Calculated properties

Within r2SCAN-D4//ωB97X-D3(BJ), gaseous ReF2 (name: rhenium difluoride) (remark: the doublet is spin-contaminated, so the true gap may differ much) is found to have a ΔE_elec (doublet − sextet) of 0.57 eV.
Within B2GP-PLYP-D3(BJ)//ωB97X-D3(BJ), gaseous Mo(PMe3)2⁻ (sextet, anion of: bis(trimethylphosphine)molybdenum) (remark: the doublet is spin-contaminated, so the true gap may differ much; a ground state's spin is unsure; more diffuse functions might bind the anion more; the ion is at best metastable) is found to have a ΔE_elec (doublet − sextet) of 0.58 eV.